DFT results

## monoclinic BiAsSe3 in P21/m, no. 11
HSE06 + SOC results
ni(300 K): 4.3e+13 cm⁻³

## MgAl2Se4 in R-3m
HSE06 + SOC results
ni(900 K): 2.4e+14 cm⁻³

## monoclinic SrSn3Se4 in Pm, no. 6
r2SCAN + SOC results
remark: The undoped crystal's own electrons and holes change the coefficient by 10 μV/K or more up to 10¹⁸ per cm³ at 900 K, and the second set's often at heavier doping and lower temperature too. Those values hang on the gap, and on giving electrons and holes the same relaxation time. r2SCAN usually makes a gap too narrow. HSE06 gives these bands a gap of 0.83 eV
ni(300 K): 9.9e+12 cm⁻³

## monoclinic CdC6O4Cl2·3H2O in C2/c, no. 15
r2SCAN + SOC results
remark: The undoped crystal's own electrons and holes change the coefficient by 10 μV/K or more up to 10¹⁸ per cm³ at 900 K, and the second set's often at heavier doping and lower temperature too. Those values hang on the gap, and on giving electrons and holes the same relaxation time. r2SCAN usually makes a gap too narrow. HSE06 gives these bands a gap of 2.11 eV; The holes are so heavy that they may hop rather than move in bands, which the calculation assumes
ni(600 K): 1.9e+15 cm⁻³

## monoclinic Ba3Si4P6 in P21/m, no. 11
r2SCAN + SOC results
remark: The undoped crystal's own electrons and holes change the coefficient by 10 μV/K or more up to 10¹⁹ per cm³ at 900 K, and the second set's often at heavier doping and lower temperature too. Those values hang on the gap, and on giving electrons and holes the same relaxation time. r2SCAN usually makes a gap too narrow. HSE06 gives these bands a gap of 1.08 eV
ni(300 K): 2e+13 cm⁻³

## orthorhombic C8H6CdCl2N4 in Cmcm, no. 63
r2SCAN + SOC results
ni(900 K): 1.5e+15 cm⁻³

## orthorhombic La3AsS6 in Cmc21, no. 36
r2SCAN + SOC results
ni(900 K): 1e+15 cm⁻³

## orthorhombic antimony triselenide in Pnma, no. 62
HSE06 + SOC results
ni(600 K): 4.6e+14 cm⁻³

## tetragonal Al2WO6 in P42/mnm, no. 136
r2SCAN + SOC results
ni(900 K): 6.2e+14 cm⁻³

## La4YN5 in I4
HSE06 + SOC results
ni(600 K): 5.8e+15 cm⁻³
ni(900 K): 2.6e+17 cm⁻³

## hexagonal K3As (potassium arsenide) in P63/mmc, no. 194
r2SCAN + SOC results
remark: The undoped crystal's own electrons and holes change the coefficient by 10 μV/K or more up to 10¹⁹ per cm³ at 600 K and up to 10²⁰ at 900 K, and the second set's often at heavier doping and lower temperature too. Those values, of which some even have their sign reversed, hang on the gap, and on giving electrons and holes the same relaxation time. r2SCAN usually makes a gap too narrow. HSE06 gives these bands a gap of 0.71 eV; The holes are so heavy that they may hop rather than move in bands, which the calculation assumes
ni(300 K): 1.5e+15 cm⁻³

## tetragonal LaYCu2O2Te2 in P4mm, no. 99
r2SCAN + SOC results
ni(600 K): 2.7e+14 cm⁻³

## NaP15 in P-1
HSE06 + SOC results
ni(900 K): 1.3e+15 cm⁻³

## monoclinic BeAs2 in P21/c, no. 14
HSE06 + SOC results
ni(600 K): 1.4e+14 cm⁻³

## Bi2O2S in Pnnm
HSE06 + SOC results
ni(600 K): 2.9e+14 cm⁻³

## monoclinic Lu2MoO6 in C2/c, no. 15
r2SCAN + SOC results
ni(900 K): 5.1e+15 cm⁻³

## ScSb3S6 in P21/m
HSE06 + SOC results
ni(600 K): 1.7e+14 cm⁻³

## triclinic AsTeSe2 in P1, no. 1
HSE06 + SOC results
ni(600 K): 2.1e+14 cm⁻³

## hexagonal La3CuSnS7 in P63, no. 173
r2SCAN + SOC results
ni(900 K): 1.1e+15 cm⁻³